First-principles data

formula; system; theory; remark; result
non-crystalline Ga2O3; "13 O atoms (those within 4 Å of the defect) at an O vacancy holding one H (charge +1; as H on metal; the missing O was bonded to 3 Ga; nearest metals Ga at 1.7 Å, Ga at 2.5 Å, Ga at 2.6 Å, Ga at 3.6 Å and Ga at 3.6 Å)"; r²SCAN; "not checked against measurements; a learned potential made the glass; includes a lasting rearrangement of the glass; without the cell's charged background, about 0.2 eV higher per unit of positive charge"; site-averaged initial-state O 1s CLBE shift relative to the same sites without the defect -0.02 eV
amorphous InGaZnO4 (cooled at 270 K/ps); "12 O atoms (those within 4 Å of the defect) at an O vacancy (charge 0; the missing O was bonded to 1 In, 1 Ga and 2 Zn; nearest metals Ga at 1.7 Å, In at 1.8 Å, Zn at 2.5 Å, Zn at 2.6 Å and Ga at 3.4 Å)"; r²SCAN; "not checked against measurements; a learned potential made the glass"; site-averaged initial-state O 1s CLBE shift relative to the same sites without the defect 0.04 eV
In-Ga-Zn oxide (amorphous, 3:1:2 metal atomic ratio); 96 O atoms, defect-free, melt-quenched sample 1; r²SCAN; "not checked against measurements; a learned potential made the glass"; "average initial-state O 1s binding energy shift of the 3 atoms bonded to 1 In and 2 Zn, relative to the average over all O atoms -0.38 eV; average initial-state O 1s binding energy shift of the 3 atoms bonded to 1 In and 3 Zn, relative to the average over all O atoms -0.32 eV"
In-Ga-Zn oxide (amorphous, 2:1:2 metal atomic ratio); "12 O atoms (those within 4 Å of the defect) at an O vacancy holding one H (charge -1; as H on metal; the missing O was bonded to 2 Ga and 1 Zn; nearest metals Zn at 1.7 Å, Ga at 1.8 Å, Ga at 2.6 Å, Zn at 2.9 Å and In at 3.2 Å)"; r²SCAN; "not checked against measurements; a learned potential made the glass; it may ionize in a larger cell; metals trap two of the electrons, and in HSE06 such forms are almost never as stable as charge +1; includes a lasting rearrangement of the glass; without the cell's charged background, about 0.2 eV higher per unit of positive charge"; site-averaged initial-state O 1s CLBE shift relative to the same sites without the defect -0.09 eV
In-Ga-Zn oxide (amorphous, 1:1:4 metal atomic ratio); "9 non-hydroxyl O atoms (those within 4 Å of the defect) at interstitial H (charge -1; as a hydroxyl; nearest metals Zn at 2.2 Å, Zn at 2.4 Å, Zn at 2.4 Å, Ga at 2.6 Å and In at 2.9 Å)"; r²SCAN; "not checked against measurements; a learned potential made the glass; it may ionize in a larger cell; metals trap two of the electrons, and in HSE06 such forms are almost never as stable as charge +1; without the cell's charged background, about 0.2 eV higher per unit of positive charge"; site-averaged initial-state O 1s CLBE shift relative to the same sites without the defect -0.20 eV
La-doped HfO2/SiO2 on Si(001); model's 2 O atoms bonded to two Si and one La in the amorphous SiO2 on the channel's lower face in a stack; PBEsol on HSE06 geometries; "atoms' shifts narrowly missed their lab check; one small model of the interface; includes this model's interface dipole"; "average oxygen 1s binding-energy shift without final-state effects, measured from the mean line position inside the amorphous SiO2 on the channel's upper surface 0.08 eV; lowest initial-state O 1s binding energy relative to its average within the amorphous SiO2 film on the top face of the channel -0.24 eV; max. initial-state O 1s BE shift vs. the mean line inside a-SiO2 on the channel's top face 0.40 eV"
In-Ga-Zn oxide (amorphous, 1:3:6 metal atomic ratio); "9 O atoms (those within 4 Å of the defect) at interstitial H (charge -1; as H on metal; nearest metals Zn at 1.6 Å, Zn at 1.7 Å, Ga at 2.3 Å, Zn at 2.9 Å and Zn at 3.0 Å)"; r²SCAN; "not checked against measurements; a learned potential made the glass; usually not the lowest form at this charge; without the cell's charged background, about 0.2 eV higher per unit of positive charge"; site-averaged initial-state O 1s CLBE shift relative to the same sites without the defect 0.07 eV
amorphous In-Zn oxide (In:Zn = 1:3); 81 O atoms, defect-free, quenched sample 1; r²SCAN; "not checked against measurements; a learned potential made the glass"; "average initial-state O 1s binding energy shift of the 19 atoms bonded to 2 In and 2 Zn, relative to the average over all O atoms 0.09 eV; average initial-state O 1s binding energy shift of the 5 atoms bonded to 3 In and 1 Zn, relative to the average over all O atoms -0.08 eV; average initial-state O 1s binding energy shift of the 32 atoms bonded to 1 In and 3 Zn, relative to the average over all O atoms 0.03 eV; mean initial-state 1s binding energy of the 3 O atoms bound to 3 Zn minus that of all O atoms -0.49 eV; mean initial-state 1s binding energy of the 16 O atoms bound to 4 Zn minus that of all O atoms 0.04 eV"
amorphous In-Ga-Zn oxide (In:Ga:Zn = 2:1:1); "11 non-hydroxyl O atoms (those within 4 Å of the defect) at interstitial H (charge -1; as a hydroxyl; nearest metals Ga at 2.5 Å, Ga at 2.6 Å, In at 2.8 Å, Ga at 3.1 Å and Ga at 3.1 Å)"; r²SCAN; "not checked against measurements; a learned potential made the glass; it may ionize in a larger cell; metals trap two of the electrons, and in HSE06 such forms are almost never as stable as charge +1; includes a lasting rearrangement of the glass; without the cell's charged background, about 0.2 eV higher per unit of positive charge"; site-averaged initial-state O 1s CLBE shift relative to the same sites without the defect -0.09 eV
4H-SiC(1-100)/SiO2 interface structure; model's 64 O atoms bonded to two Si in the amorphous SiO2 in a stack; PBEsol on HSE06 geometries; "atoms' shifts narrowly missed their lab check; one small model of the interface"; "mean O 1s chemical shift (initial state) from the average binding energy in the bulk-like region of the amorphous SiO2 0.00 eV; initial-state O 1s XPS shift (minimum, referenced to the average peak position inside the amorphous SiO2 film) -0.38 eV; maximum initial-state O 1s core-level shift relative to the mean line inside the amorphous SiO2 0.46 eV"
TiN(001)/m-HfO2(010)/TiN(001) stack; model's 46 O atoms bonded to three Hf in the monoclinic HfO2(010) in a stack; PBEsol on r²SCAN geometries; "atoms' shifts narrowly missed their lab check; one small model of the interface; the stack has a lower, rebuilt form; the shift's zero is unsure by a few tenths of an eV"; "mean O 1s binding energy shift in the initial-state approximation with respect to the average line position in monoclinic HfO2(010) at 3 to 5.5 Å from the metal 0.04 eV; lowest O 1s binding-energy shift in the initial-state approximation, with respect to the average for atoms 3–5.5 Å from the metal in monoclinic HfO2(010) -0.24 eV; max. initial-state O 1s BE shift vs. the mean line in m-HfO2(010) 3–5.5 Å from the metal 0.32 eV"
Si(001) with an overlayer of Si2N2O; model's 25 O atoms bonded to two Si in the amorphous Si2N2O in a stack; PBEsol on HSE06 geometries; "atoms' shifts narrowly missed their lab check; one small model of the interface"; "mean O 1s chemical shift (initial state) from the average binding energy in the bulk-like region of the amorphous Si2N2O 0.27 eV; initial-state O 1s XPS shift (minimum, referenced to the average peak position inside the amorphous Si2N2O film) -0.25 eV; maximum initial-state O 1s core-level shift relative to the mean line inside the amorphous Si2N2O 0.68 eV"
amorphous In-Ga-Zn oxide (In:Ga:Zn = 5:1:3); "10 non-hydroxyl O atoms (those within 4 Å of the defect) at interstitial H (charge -1; as a hydroxyl; nearest metals Zn at 2.4 Å, Zn at 2.4 Å, In at 2.7 Å, In at 2.7 Å and Ga at 2.7 Å)"; r²SCAN; "not checked against measurements; a learned potential made the glass; it may ionize in a larger cell; metals trap two of the electrons, and in HSE06 such forms are almost never as stable as charge +1; without the cell's charged background, about 0.2 eV higher per unit of positive charge"; site-averaged initial-state O 1s CLBE shift relative to the same sites without the defect 0.10 eV
amorphous Ga-Zn-O with Ga:Zn = 1:5; "12 O atoms (those within 4 Å of the defect) at an O vacancy (charge 0; the missing O was bonded to 4 Zn; nearest metals Zn at 1.6 Å, Zn at 1.7 Å, Zn at 1.7 Å, Zn at 1.9 Å and Zn at 3.7 Å)"; r²SCAN; "not checked against measurements; a learned potential made the glass"; site-averaged initial-state O 1s CLBE shift relative to the same sites without the defect 0.03 eV
amorphous In-Ga-O with In:Ga = 1:1; "11 O atoms (those within 4 Å of the defect) at an O vacancy (charge 0; the missing O was bonded to 2 In and 1 Ga; nearest metals Ga at 1.7 Å, In at 1.9 Å, In at 2.0 Å, Ga at 3.7 Å and In at 3.7 Å)"; r²SCAN; "not checked against measurements; a learned potential made the glass; the structure isn't a minimum in HSE06"; site-averaged initial-state O 1s CLBE shift relative to the same sites without the defect 0.08 eV
amorphous In-Ga-Zn oxide (In:Ga:Zn = 1:3:2); "13 O atoms (those within 4 Å of the defect) at interstitial H (charge -1; as H on metal; nearest metals In at 1.8 Å, Zn at 2.2 Å, Zn at 2.9 Å, Zn at 2.9 Å and Ga at 3.1 Å)"; r²SCAN; "not checked against measurements; a learned potential made the glass; usually not the lowest form at this charge; includes a lasting rearrangement of the glass; without the cell's charged background, about 0.2 eV higher per unit of positive charge"; site-averaged initial-state O 1s CLBE shift relative to the same sites without the defect -0.07 eV